DFT results

Ta4N3 (I4/mmm), Bi-on-N substitution (Bi_N), rocksalt superstructure with ordered vacancies, minimum over the inequivalent sites; r²SCAN; Bader charge on Bi -1.04 e; magnetic moment on the Bi atom 0 Bohr magnetons; relaxation volume ΔV_rel 24.7 Å3; d_min(Bi-Ta) 2.54 Å; d_min(Bi-N) 3.07 Å